Calculated properties

formula	symmetry	theory	calculated energy band gap [eV]
In4PAs3	C2/m	HSE06	0.00